formula; space group; case; functional; remark; result
a Si vacancy near the interface of ZrO2/SiO2 on Si(001); -; 7.2 Å into the Si from interface 1, the upper (001) face of Si against SiO2, at a site bonded to 4 Si; HSE06; "one site in one model; a nearby site is lower; a lower state of another sort isn't counted; the defect moves or rebonds away from this site; this method missed its lab check"; "E_t − E_v (0/-1), Si 0.52 eV; depth of the (0/-1) transition level below the Si conduction band edge 0.61 eV; (0/-1) charge transition level above the VBM of amorphous SiO2 4.50 eV; trap depth below the conduction band of amorphous SiO2, 0/-1 transition 2.98 eV; (0/-1) charge transition level above the VBM of amorphous ZrO2 3.62 eV; trap depth below the conduction band of amorphous ZrO2, 0/-1 transition 1.44 eV"
reaction Ti(N(CH3)2)2Cl2* + SiCl3* → Ti(N(CH3)2)2Cl* + SiCl4* on Si/Ti-terminated C54-TiSi2(131) (axes a < b < c); -; -; rev-vdW-DF2; "this method missed its lab check; close to its periodic image, so may depend on the cell's size; only an estimate, as no saddle converged; further bonds break past the saddle; the top lies below the separated reactants or products"; barrier height from the separately adsorbed reactants 1.34 eV
amorphous gallium-zinc oxide (5:1 Ga:Zn); -; "Zn atom (bonded to 4 O; 3.32 Å from the defect) at an O vacancy holding two H (charge +2; as one H on metal and a hydroxyl; the missing O was bonded to 3 Ga; nearest metals Ga at 1.8 Å, Ga at 2.0 Å, Ga at 2.2 Å, Ga at 3.1 Å and Zn at 3.6 Å)"; r²SCAN; "not checked against measurements; a learned potential made the glass; without the cell's charged background, about 0.2 eV higher per unit of positive charge; with the core hole its sign may differ"; "initial-state Zn 1s core-level binding energy shift relative to the Zn average in the defect-free film -0.13 eV; initial-state chemical shift of the Zn 1s XPS binding energy from the same atom's defect-free value 0.00 eV"
germanium at the coincidence-lattice interface of rhodium (111) with the (0001) face of β-phase Si3N4; -; solute coverage 1 atom per 1.56 nm², 25:3 coincidence cell, 30° rotation, Si3N4 strained 2% and 2%; r²SCAN; "this method missed its lab check; an idealized interface, with no sites tried inside the Si3N4; the host has moments that may be an artifact; the fracture surfaces are metastable"; "change in ideal work of separation per segregant atom, Rice-Wang thermodynamic model, segregant on the Rh fracture surface (negative if embrittling) -0.07 eV; solute-induced change in work of separation, with the solute on the Rh side after fracture -0.01 J m-2"
ordinary-density a-SiO2 constructed with a bond-switching algorithm; -; one Xe atom, at one cell's bottleneck, in a ring of 7 Si and 7 O atoms, centred 2.21 Å from the nearest atom of the undisturbed glass, closest contact Xe to O 2.74 Å; r2SCAN+rVV10; "not checked against measurements; the glass is a bond-switching model"; "E_TS − E_gas for permeation (TS: highest point of the easiest path through the glass, gas: free-gas reference state) 2.26 eV; percolation barrier for diffusion through the glass, measured from the deepest site 2.65 eV; ZPE-corrected minus uncorrected permeation barrier 0.02 eV"
a-Al2SiO5; -; one Kr atom, deepest energy well in a single cell, centered 2.47 Å from the closest atom of the undisturbed matrix, with a closest contact of 2.85 Å between Kr and O; PBE0-D3(BJ) on r2SCAN+rVV10 geometries; "not checked against measurements; a learned potential made the glass; bonds of the glass change; counted from a lower form of the glass"; binding energy of the dissolved species in the host (free gas as zero, negative if bound) 1.04 eV
antipolar orthorhombic (Pbca) Hf0.75Zr0.25O2 with Al on 6.25% of the cation sites and compensating vacancies on 1.56% of the O sites; -; stress-free, one quasi-random Hf23Zr7Al2O63 cell; r2SCAN+rVV10; -; "effective coordination number around O 3.3; mean bond length of oxygen atoms 2.114 Å"
zinc-blende GaP; F-43m; vacancy of P next to interstitial H, charge +1, spin 1/2, about Cs symmetry; PBEsol on HSE06 geometries; this charge is never the stable one; "total spin population on the Ga atoms 0.60 electrons; total spin population on the H atoms 0.11 electrons; total spin population on the P atoms 0.29 electrons"
GaN; -; Mn_Ga–P_N, charge 0, spin 2, about C3v symmetry, nucleus: N with 3 Ga at 1.92 to 1.94 Å and 1 Mn at 1.99 Å, 1.99 Å from the atom with the most spin, mean of 3 alike; PBEsol on HSE06 geometries; -; "isotropic part of the nitrogen-14 hyperfine tensor 0.69 MHz; dipolar hyperfine coupling T of ¹⁴N (A∥ = A_iso + 2T) -0.30 MHz; ¹⁴N quadrupole coupling constant e²qQ/h -1.05 MHz; atomic spin population (Voronoi partitioning) 0.089 electrons"
Sn at the Ir Σ3 (112)[1-10] symmetric tilt GB (fcc); -; one solute per 0.72 nm² of boundary area; r²SCAN; only its sign was checked against measurements; "Rice-Wang change in work of separation per solute atom, solute at its most stable site on either fracture surface (negative if embrittling) -2.37 eV; areal change in separation energy caused by the solute, for the most favorable site on either fracture surface -0.52 J m-2"
bare W(110); -; "surface W atom (bonded to H and 10 W, and to 2 C of the adsorbate; 0.1 Å above the adsorbate-free surface's top heavy atom) beside reacted SiH2(NEt2)2 (split into C8H21N2Si (on W) and H (on W)), coverage 0.67 per nm²"; RPBE ΔSCF on r2SCAN+rVV10 geometries; "its lab check passed, but had no case like this; other products may be lower"; "W 4f7/2 core-level binding energy relative to E_F (calibrated against one experimental peak) 31.44 eV; tungsten 4f7/2 core-electron binding energy shift (ΔCEBE) from the same level in the substrate 0.05 eV"
(0001)-oriented β-Si3N4 with 6.0 NH2 and 6.0 NH surface species per nm²; -; band of the antisymmetric N-H stretch of weakly hydrogen-bonded NH2 bonded to Si (one mode per cell) at the reacting site after the step N-HfCl3* + N2H4 → N-HfCl2(NHNH2)* + HCl (earlier: HfCl4 binds at N-H and loses Cl as HCl), cell area 1.5 nm²; r2SCAN+rVV10; "such values missed their lab check in r2SCAN+rVV10; the product may have lower forms; rough for a hydrogen-bonded group"; Morse-corrected vibrational frequency 3444 1/cm
otherwise H-covered 3C-SiC(001)-2×1; -; "reaction C2H2(g) → C2H2* (addition to dangling bonds; one C atom bonds to the bare site) at a bare Si atom, a neighbouring Si bears H, 1.52 nm² cell"; transition-state theory on HSE06-D3(BJ)//r2SCAN+rVV10; r2SCAN+rVV10 missed its lab check on barriers; "log10(rate/s⁻¹) per free site from the gas at 1 Torr, 1100 °C 4.3; log10(rate/s⁻¹) per free site from the gas at 1 Torr, 1350 °C 4.3; log10(rate/s⁻¹) per free site from the gas at 1 Torr, 1600 °C 4.3"
short-circuited metal-insulator-metal stack (metal: Mo(110), insulator: wurtzite Al0.67Sc0.33N(0001)); -; 8 cation planes thick, ordered alloy with zigzag chains of the rarer cation, bcc Mo strained to fit the film, single domain, with Y in place of all the outermost cations at its top interface, polarized away from the top interface; TASK on r2SCAN+rVV10 geometries; "not checked against measurements; carriers spilled into the film in r2SCAN+rVV10, so barriers and fields reflect a pinned band edge, not the interface"; change in electron barrier height at the top interface relative to the stoichiometric interface -1.77 eV
a-InGaZnO4; -; reaction In-O + HCl → In-Cl + H-O of one molecule with one In-O bond, at one 2.09 Å bond picked for a low transition state and for a low product, with the attacked In bonded to 5 O, and the leaving O to 1 Zn and 2 In at angles of 93° and 132° to the bond, in the product; r2SCAN+rVV10; "a learned potential made the glass; other bonds change too; the molecule falls apart with no barrier"; "atoms-in-molecules (AIM) charge on the In undergoing attack 1.90 e; Bader charge on the leaving O atom -1.28 e; Bader charge on the Cl atom of the molecule -0.67 e; net Bader charge on the transferring H 0.62 e"
α-phase Ga2O3 (space group R-3c) with 2.08% of the O atoms replaced by H (1.3×10²¹ cm⁻³); -; without spin-orbit coupling, periodic arrangement of neutral dopant atoms, undoped bulk r2SCAN cell dimensions; TASK on r2SCAN geometries; "the same calculation in HSE06 missed its lab check; the Fermi level is uncertain"; E_F relative to the VB edge 5.510 eV
elementary step SiHF* → SiF* + H* on the Si-terminated (210) surface of HfSi (cell with b < c < a); -; -; optB88-vdW//rev-vdW-DF2; not checked against measurements; reaction energy with each species adsorbed separately 0.31 eV
tetragonal O3SrTi; -; Cr_Ti, charge +1, spin 1/2, about C1 symmetry, nucleus: Cr with 6 O at 1.75 to 2.11 Å, part of the defect and with the most spin; PBEsol on HSE06 geometries; "not checked against measurements; some of the distortion may be the host's own"; nuclear quadrupole coupling e²qQ/h of ⁵³Cr -4.81 MHz
amorphous indium-zinc oxide (1:1 In:Zn); -; "O atom (bonded to 2 In and 1 Zn; 3.59 Å from the defect) at an O vacancy (charge 0; the missing O was bonded to 1 In and 2 Zn; nearest metals Zn at 1.7 Å, In at 1.8 Å, Zn at 2.3 Å, Zn at 3.4 Å and Zn at 3.5 Å)"; r²SCAN; "not checked against measurements; a learned potential made the glass; the structure isn't a minimum in HSE06; with the core hole its sign may differ"; "initial-state O 1s core-level binding energy shift relative to the O average in the defect-free film -0.39 eV; initial-state chemical shift of the O 1s XPS binding energy from the same atom's defect-free value -0.16 eV"
gas-phase dissociative ionization e⁻ + PCl2(OtBu) → PCl(OtBu) + Cl⁺ + 2 e⁻; -; -; CCSD(T)//ωB97X-D3(BJ); not checked against measurements; thermochemical reaction threshold ΔE(0 K) 16.33 eV
abstraction NbF5(g) + GeH3(g) → NbF4(g) + GeH3F(g); -; -; ωB97M-V//ωB97X-D3(BJ); this method missed its lab check on transition metals' reaction enthalpies; "H(products) − H(reactants) at 298 K -22.0 kJ mol⁻¹; ΔG_rxn (100 °C, 1 bar) -27.9 kJ mol⁻¹; ΔG_rxn (200 °C, 1 bar) -29.6 kJ mol⁻¹; ΔG_rxn (300 °C, 1 bar) -31.2 kJ mol⁻¹; ΔG_rxn (400 °C, 1 bar) -32.8 kJ mol⁻¹"
Si-doped GaP (F-43m, 7.7×10²⁰ cm⁻³, 3.12% of Ga sites substituted); -; without spin-orbit coupling, periodic arrangement of neutral dopant atoms, undoped bulk r2SCAN cell dimensions; HSE06 on r2SCAN geometries; not checked against measurements; "position of the L conduction-band minimum relative to E_c before doping 0.240 eV; dopant-induced change in the L-valley offset from the conduction band edge 0.033 eV; CBM-referenced Gamma-valley energy of the dopant-free host 0.508 eV; Gamma-valley energy shift with respect to the CB edge due to doping 0.068 eV"
reaction Si2H6* + Cl* → SiH3SiH2* + HCl* on Ni-terminated δ-Ni2Si(100) (axes b < a < c) precovered with 5.7 Cl per nm²; -; surface cell area 1.05 nm²; RPBE//rev-vdW-DF2; "an adsorbed state may be short-lived; the layer rearranges into a higher form than its reference, and a lower one may exist; an adsorbate has partly split"; reverse reaction barrier with respect to separately adsorbed products 1.17 eV
bare silicon (111) in the adatom and rest-atom (2×2) reconstruction; -; "C atom (in CH3; bonded to 3 H, and to Si of the surface) of reacted GaMe3 (split into C2H6Ga (on Si) and CH3 (on Si)), surface concentration Γ = 0.65 nm⁻²"; r2SCAN ΔSCF on r2SCAN+rVV10 geometries; "not checked against measurements; the real surface's full reconstruction is left out; other products may be lower"; "C 1s core-level shift (CLS) referenced to C with 3 H and one Ga as bonded neighbors in the free TMGa molecule -0.69 eV; initial-state component of the C 1s core-level binding energy shift, referenced to C bonded to 3 H and Ga in isolated gas-phase GaMe3 1.14 eV; C 1s CLS final-state contribution (ref. C bonded to 3 H and Ga, gaseous TMGa) -1.83 eV"